{"formula": "4H-SiC", "sg": "P63mc, no. 186", "case": "W_i migration, path: the lowest for long-range travel within one plane, charge 0", "xc": "DFT-PBEsol", "remark": "a rival form or path lies close; not checked against measurements", "pressure derivative of the migration barrier, dE_m/dP [Å^3]": 5.8, "∂E_m/∂ε_biax in the (001) plane, tensile strain positive [meV/%]": 83, "(∂E_m/∂ε)_min over orientations, uniaxial stress along [100], tension positive [meV/%]": -18, "largest (most positive) strain coefficient of the migration energy among orientations, under uniaxial tension along [100] [meV/%]": 104}
{"formula": "α-Ti", "sg": "P63/mmc, no. 194", "case": "vacancy-mediated Zr diffusion on the Ti sublattice, path: the lowest for long-range travel", "xc": "DFT-r2SCAN", "remark": "a rival form or path lies close; the same calculation in PBEsol missed its lab check", "pressure derivative of the migration barrier, dE_m/dP [Å^3]": 0.3, "∂E_m/∂ε_biax in the (001) plane, tensile strain positive [meV/%]": 23, "(∂E_m/∂ε)_min over orientations, uniaxial stress along [100], tension positive [meV/%]": -10, "largest (most positive) strain coefficient of the migration energy among orientations, under uniaxial tension along [100] [meV/%]": 31}
{"formula": "W", "case": "O_i migration, path: the lowest for long-range travel", "xc": "DFT-r2SCAN", "remark": "the same calculation in PBEsol missed its lab check", "pressure derivative of the migration barrier, dE_m/dP [Å^3]": -0.5, "dE_m/dε for in-plane biaxial strain, (110) plane (ε > 0 in tension, min. over orientations) [meV/%]": -147, "highest slope of migration energy vs. tensile biaxial strain in the (110) plane among hop orientations [meV/%]": 60, "(∂E_m/∂ε)_min over orientations, uniaxial stress along [100], tension positive [meV/%]": -126, "largest (most positive) strain coefficient of the migration energy among orientations, under uniaxial tension along [100] [meV/%]": 70}
{"formula": "monoclinic Ga2O3", "case": "vacancy-mediated Mg diffusion on the Ga sublattice, path: the lowest for long-range travel along one line, charge -4", "xc": "DFT-PBEsol", "remark": "the pair may not be bound; a rival form or path lies close; not checked against measurements", "pressure derivative of the migration barrier, dE_m/dP [Å^3]": -3.9, "∂E_m/∂ε_biax in the (001) plane, tensile strain positive [meV/%]": 54, "slope of the hopping barrier versus tensile strain for uniaxial loading along [100] [meV/%]": 94}
{"formula": "diamond (C)", "case": "Cu_i migration, path: the lowest for long-range travel, charge 0", "xc": "DFT-r2SCAN", "remark": "a rival form or path lies close; this method missed its lab check", "pressure derivative of the migration barrier, dE_m/dP [Å^3]": -1.0, "dE_m/dε for in-plane biaxial strain, (001) plane (ε > 0 in tension, min. over orientations) [meV/%]": 38, "highest slope of migration energy vs. tensile biaxial strain in the (001) plane among hop orientations [meV/%]": 59, "(∂E_m/∂ε)_min over orientations, uniaxial stress along [110], tension positive [meV/%]": -176, "largest (most positive) strain coefficient of the migration energy among orientations, under uniaxial tension along [110] [meV/%]": 214}
{"formula": "HfSiO4", "sg": "I41/amd, no. 141", "case": "vacancy-mediated Cl diffusion on the O sublattice, path: the lowest for long-range travel, charge +3", "xc": "DFT-r2SCAN", "remark": "a rival form or path lies close; not checked against measurements", "pressure derivative of the migration barrier, dE_m/dP [Å^3]": 3.0, "∂E_m/∂ε_biax in the (001) plane, tensile strain positive [meV/%]": -21, "(∂E_m/∂ε)_min over orientations, uniaxial stress along [100], tension positive [meV/%]": -158, "largest (most positive) strain coefficient of the migration energy among orientations, under uniaxial tension along [100] [meV/%]": 139}
{"formula": "Mo", "sg": "Im-3m", "case": "Au migration by the vacancy mechanism, path: the lowest for long-range travel, on Mo's site, paired with a vacancy of Mo", "xc": "DFT-r2SCAN", "remark": "the same calculation in PBEsol missed its lab check", "pressure derivative of the migration barrier, dE_m/dP [Å^3]": 0.6, "dE_m/dε for in-plane biaxial strain, (110) plane (ε > 0 in tension, min. over orientations) [meV/%]": -63, "highest slope of migration energy vs. tensile biaxial strain in the (110) plane among hop orientations [meV/%]": 54, "(∂E_m/∂ε)_min over orientations, uniaxial stress along [100], tension positive [meV/%]": -9, "largest (most positive) strain coefficient of the migration energy among orientations, under uniaxial tension along [100] [meV/%]": 3}
{"formula": "zinc blende Si0.5Ge0.5", "sg": "F-43m, no. 216", "case": "Li_i migration, an ordered alloy, path: the lowest for long-range travel, charge +1", "xc": "DFT-PBEsol", "remark": "a rival form or path lies close; not checked against measurements", "pressure derivative of the migration barrier, dE_m/dP [Å^3]": 2.9, "∂E_m/∂ε_biax in the (001) plane, tensile strain positive [meV/%]": -18, "(∂E_m/∂ε)_min over orientations, uniaxial stress along [110], tension positive [meV/%]": -19, "largest (most positive) strain coefficient of the migration energy among orientations, under uniaxial tension along [110] [meV/%]": 2}
{"formula": "orthorhombic NiSi", "sg": "Pnma, no. 62", "case": "B_i migration, path: the lowest for long-range travel along one line", "xc": "DFT-PBEsol", "remark": "a rival form or path lies close; not checked against measurements", "pressure derivative of the migration barrier, dE_m/dP [Å^3]": 4.4, "∂E_m/∂ε_biax in the (001) plane, tensile strain positive [meV/%]": -22, "slope of the hopping barrier versus tensile strain for uniaxial loading along [100] [meV/%]": -32}
{"formula": "GaAs", "case": "Al_i migration, path: the lowest for long-range travel, charge +1", "xc": "DFT-r2SCAN", "remark": "a rival form or path lies close; this method missed its lab check", "pressure derivative of the migration barrier, dE_m/dP [Å^3]": 5.0, "∂E_m/∂ε_biax in the (001) plane, tensile strain positive [meV/%]": -26, "(∂E_m/∂ε)_min over orientations, uniaxial stress along [110], tension positive [meV/%]": -47, "largest (most positive) strain coefficient of the migration energy among orientations, under uniaxial tension along [110] [meV/%]": 22}
{"formula": "AlN", "case": "vacancy-mediated Zn diffusion on the Al sublattice, path: the lowest for long-range travel within one plane, charge -4", "xc": "DFT-HSE06", "remark": "the pair may not be bound; a rival form or path lies close; not checked against measurements", "pressure derivative of the migration barrier, dE_m/dP [Å^3]": -1.9, "∂E_m/∂ε_biax in the (001) plane, tensile strain positive [meV/%]": 93, "(∂E_m/∂ε)_min over orientations, uniaxial stress along [100], tension positive [meV/%]": -32, "largest (most positive) strain coefficient of the migration energy among orientations, under uniaxial tension along [100] [meV/%]": 131}
{"formula": "theta-TaN", "sg": "P-6m2, no. 187", "case": "vacancy-mediated O diffusion on the N sublattice, path: the lowest for long-range travel within one plane", "xc": "DFT-r2SCAN", "remark": "a rival form or path lies close; a doubtful electronic state; not checked against measurements", "pressure derivative of the migration barrier, dE_m/dP [Å^3]": 2.6, "∂E_m/∂ε_biax in the (001) plane, tensile strain positive [meV/%]": -92, "(∂E_m/∂ε)_min over orientations, uniaxial stress along [100], tension positive [meV/%]": -70, "largest (most positive) strain coefficient of the migration energy among orientations, under uniaxial tension along [100] [meV/%]": 42}
{"formula": "Ru", "case": "vacancy-mediated Sn diffusion on the Ru sublattice, path: the lowest for long-range travel", "xc": "DFT-PBEsol", "remark": "a rival form or path lies close; this method missed its lab check", "pressure derivative of the migration barrier, dE_m/dP [Å^3]": 2.7, "∂E_m/∂ε_biax in the (001) plane, tensile strain positive [meV/%]": -66, "(∂E_m/∂ε)_min over orientations, uniaxial stress along [100], tension positive [meV/%]": -68, "largest (most positive) strain coefficient of the migration energy among orientations, under uniaxial tension along [100] [meV/%]": 63}
{"formula": "Au", "case": "vacancy-mediated Ge diffusion on the Au sublattice, path: the lowest for long-range travel", "xc": "RPBE", "remark": "a rival form or path lies close; the same calculation in PBEsol missed its lab check", "pressure derivative of the migration barrier, dE_m/dP [Å^3]": 2.6, "dE_m/dε for in-plane biaxial strain, (111) plane (ε > 0 in tension, min. over orientations) [meV/%]": -37, "highest slope of migration energy vs. tensile biaxial strain in the (111) plane among hop orientations [meV/%]": 20, "(∂E_m/∂ε)_min over orientations, uniaxial stress along [100], tension positive [meV/%]": -27, "largest (most positive) strain coefficient of the migration energy among orientations, under uniaxial tension along [100] [meV/%]": 11}
{"formula": "cubic In2O3", "case": "Cu_i migration, path: the lowest for long-range travel, charge +2", "xc": "DFT-PBEsol", "remark": "a rival form or path lies close; not checked against measurements", "pressure derivative of the migration barrier, dE_m/dP [Å^3]": 4.7}
{"formula": "ZnGaInO4", "sg": "P2/m, no. 10", "case": "Ge_i migration, with its cations ordered, path: the lowest for long-range travel along one line, charge +2", "xc": "DFT-PBEsol", "remark": "a rival form or path lies close; not checked against measurements", "pressure derivative of the migration barrier, dE_m/dP [Å^3]": 1.2, "∂E_m/∂ε_biax in the (001) plane, tensile strain positive [meV/%]": -63, "slope of the hopping barrier versus tensile strain for uniaxial loading along [100] [meV/%]": -29}